[transition-state theory on ωB97M-V//r2SCAN+rVV10] amorphous HfO2 with 6.7 OH per nm², reaction O-H* + HfCl4 → O-HfCl3* + HCl at a full inhibitor layer of butanethiol (bound by BuSH + OH* → C4H9S* + H2O; 3.3 per nm²), less one molecule per cell,, 1.19 nm² cell, gas at 10 Pa (remark: not checked against measurements; an unconfirmed saddle; one patch of a glass that a learned potential made; the separated products may be too high; with estimated vibrations): log10 of the net rate per site in s⁻¹ at 150 °C, ignoring competing reactions = 2.4, log10 of the net rate per site in s⁻¹ at 250 °C, ignoring competing reactions = 3.9, log10 of the net rate per site in s⁻¹ at 350 °C, ignoring competing reactions = 4.1
[transition-state theory on r2SCAN+rVV10] pristine (100) surface of TiN, reaction MoCl5 → MoCl4* + Cl* at a full inhibitor layer of 1,2,4-triazole (bound by triazole → C2H2N3* + ½ H2; 5.6 per nm²), less one molecule per cell,, in-plane cell area 1.78 nm², pressure of the gas 10 Pa (remark: not checked against measurements; from a constrained structure, not a true saddle; the product can fall back, so it assumes a further step that takes 1 s; with estimated vibrations): log10 of the net rate per site in s⁻¹ at 250 °C, ignoring competing reactions = 4.1, log10 of the net rate per site in s⁻¹ at 400 °C, ignoring competing reactions = 4.1, log10 of the net rate per site in s⁻¹ at 550 °C, ignoring competing reactions = 2.2
[transition-state theory on rev-vdW-DF2//r2SCAN+rVV10] bare tungsten(110), reaction Mo(NtBu)2(NMe2)2 → Mo(NtBu)2(NMe2)* + NMe2* (Mo(NtBu)2(NMe2)2 = bis(tert-butylimido)bis(dimethylamido)molybdenum) at a full inhibitor layer of (dimethylamino)trimethylsilane (bound by SiMe3(NMe2) → SiC5H14N* + ½ H2; 2.0 per nm²), less one molecule per cell,, in-plane cell area 1.48 nm², pressure of the gas 10 Pa (remark: not checked against measurements; an unconfirmed saddle; the inhibitors move aside, over an unknown barrier; the product can fall back, so it assumes a further step that takes 1 s; with estimated vibrations): log10 of the net rate per site in s⁻¹ at 150 °C, ignoring competing reactions = 1.2, log10 of the net rate per site in s⁻¹ at 250 °C, ignoring competing reactions = 1.0, log10 of the net rate per site in s⁻¹ at 350 °C, ignoring competing reactions = 0.8
[transition-state theory on HSE06-D3(BJ)//r2SCAN+rVV10] NH2/NH-terminated amorphous Si3N4 (4.3 NH2/nm², 4.3 NH/nm²), reaction N-H* + MoO2Cl2 → N-MoO2Cl* + HCl at a full inhibitor layer of CF3COOH (bound by CF3COOH + NH2* → C2O2F3* + NH3; 3.4 per nm²), less one molecule per cell,, in-plane cell area 1.16 nm², pressure of the gas 10 Pa (remark: not checked against measurements; its edge-sharing tetrahedra may be unusually reactive; one patch of a glass that a learned potential made; the slab has a lower form; with estimated vibrations): log10 of the net rate per site in s⁻¹ at 250 °C, ignoring competing reactions = -0.5, log10 of the net rate per site in s⁻¹ at 400 °C, ignoring competing reactions = -0.6, log10 of the net rate per site in s⁻¹ at 550 °C, ignoring competing reactions = -0.6
[transition-state theory on rev-vdW-DF2//r2SCAN+rVV10] bare ruthenium(0001), reaction Hf(NMe2)4 → C8H23HfN4* + H* (by C-H scission; Hf(NMe2)4 = tetrakis(dimethylamido)hafnium), in-plane cell area 1.01 nm², pressure of the gas 10 Pa (remark: this method missed its lab check on sticking probabilities; crowded by its periodic images): log10 of the net rate per site in s⁻¹ at 150 °C, ignoring competing reactions = 4.1, log10 of the net rate per site in s⁻¹ at 250 °C, ignoring competing reactions = 4.1, log10 of the net rate per site in s⁻¹ at 350 °C, ignoring competing reactions = 4.0, log10 of the net rate per site in s⁻¹ at 450 °C, ignoring competing reactions = 4.0
[transition-state theory on r2SCAN+rVV10] non-crystalline SiO2 with 4.1 surface OH groups per square nanometer, reaction O-[C4H12NSi]* + HfCpCl3 → O-Hf(C5H5)Cl2* + [C4H12NSi]Cl (HfCpCl3 = trichloro(cyclopentadienyl)hafnium) at a full inhibitor layer of bis(dimethylamino)dimethylsilane (bound by SiMe2(NMe2)2 + H* → SiC4H12N* + C2H7N; 2.1 per nm²), in-plane cell area 1.45 nm², pressure of the gas 10 Pa (remark: not checked against measurements; one patch of a glass that a learned potential made; the slab has a lower form; with estimated vibrations): log10 of the net rate per site in s⁻¹ at 150 °C, ignoring competing reactions = -21.7, log10 of the net rate per site in s⁻¹ at 250 °C, ignoring competing reactions = -18.0, log10 of the net rate per site in s⁻¹ at 350 °C, ignoring competing reactions = -15.6
[transition-state theory on r2SCAN+rVV10] non-crystalline Al2O3 with 7.2 surface OH groups per square nanometer, reaction MoCl5 → MoCl4* + Cl* at a full inhibitor layer of dichlorodimethylsilane (bound by SiMe2Cl2 + H* → SiC2H6Cl* + HCl; 3.6 per nm²), in-plane cell area 1.11 nm², pressure of the gas 10 Pa (remark: not checked against measurements; a surface atom is drawn up, over an unknown barrier; an inhibitor lifts off the surface, over an unknown barrier; from a constrained structure, not a true saddle; includes a rearrangement of the surface; one patch of a glass that a learned potential made; other bonds change too; the final products' energy is unknown; the slab has a lower form; the top may be a constrained point on the way into the layer; with estimated vibrations): log10 of the net rate per site in s⁻¹ at 250 °C, ignoring competing reactions = -32.7, log10 of the net rate per site in s⁻¹ at 400 °C, ignoring competing reactions = -26.0, log10 of the net rate per site in s⁻¹ at 550 °C, ignoring competing reactions = -21.7
[transition-state theory on optB88-vdW//r2SCAN+rVV10] bare copper(111), reaction CoCp2 → Co(C5H5)* + C5H5* (CoCp2 = bis(cyclopentadienyl)cobalt) at a full inhibitor layer of aniline (bound by aniline → C6H6N* + ½ H2; 5.4 per nm²), in-plane cell area 1.48 nm², pressure of the gas 10 Pa (remark: not checked against measurements; a surface atom is drawn up, over an unknown barrier; from a constrained structure, not a true saddle; the final products' energy is unknown; with estimated vibrations): log10 of the net rate per site in s⁻¹ at 150 °C, ignoring competing reactions = -35.8, log10 of the net rate per site in s⁻¹ at 250 °C, ignoring competing reactions = -29.0, log10 of the net rate per site in s⁻¹ at 350 °C, ignoring competing reactions = -24.3
[transition-state theory on r2SCAN+rVV10] bare molybdenum(110), reaction [C6H5N]H* + Mo(NMe2)4 → [C6H5N]Mo(NMe2)3* + HNMe2 (Mo(NMe2)4 = tetrakis(dimethylamido)molybdenum) at a full inhibitor layer of aniline (bound by aniline → C6H6N* + ½ H2; 2.6 per nm²), less one molecule per cell,, in-plane cell area 1.54 nm², pressure of the gas 10 Pa (remark: not checked against measurements; an unconfirmed saddle; its electronic state is in doubt; with estimated vibrations): log10 of the net rate per site in s⁻¹ at 150 °C, ignoring competing reactions = 3.9, log10 of the net rate per site in s⁻¹ at 250 °C, ignoring competing reactions = 2.4, log10 of the net rate per site in s⁻¹ at 350 °C, ignoring competing reactions = 1.2